We ran DFT-r2SCAN on α-Sr3(PO4)2 in R-3m (at 300 K) and found that its four phonon percent of heat carrying phonons scattering is 22 and its tunnelling percent of conductivity is 16.